- Cu2Ta4O11 [C2/c]: DFT-HSE06 computed E_g 2.59 eV
- Sr2Sc2(B2O5)(BO3)2(102) [P-1]: DFT-r2SCAN VBM depth below vacuum 5.80 eV